At the r²SCAN+rVV10 level, wurtzite-structure GaN containing 4.17 at.% beryllium and 4.17 at.% hafnium relative to total cations (cell and ions relaxed to zero stress, single Ga44Be2Hf2N48 SQS cell) shows a crystal volume per cation-sublattice site of 22.60 Å^3, a c-to-a ratio of 1.624 and an internal parameter u averaged over the cell of 0.3773.
At the r²SCAN+rVV10 level, ZrO2 (Pca2₁) doped with Sn at 6.25% of the cation sublattice (+2% biaxially strained (111) film, disorder represented by a single Zr30Sn2O64 SQS, concerted polarization flip via Pbcm as the oxygens pass between cations from one side of their plane to the other) shows a VTS per cation of 34.06 Å^3 and a calculated electronic band gap (at the transition state) of 4.17 eV.
At the r²SCAN+rVV10 level, B3-type AlN with cation-site occupancies of 2.08% Li and 4.17% Hf (cell and ions relaxed to zero stress, single Al45Hf2LiN48 SQS cell) shows a crystal volume per cation-sublattice site of 21.21 Å^3.
According to r²SCAN+rVV10, h-BN-like Al0.75Sc0.25N with 6.25% Si and 2.08% compensating vacancies on the cation sublattice, constrained to be planar (epitaxially strained to the (0001) plane of the wurtzite phase at -1% biaxial strain, single Al32Sc12Si3N48 SQS) has a crystal volume per cation-sublattice site of 19.96 Å^3, a c-to-a ratio of 1.433 and an average in-plane normal stress, (σ1 + σ2)/2, tension positive of -30.7 GPa.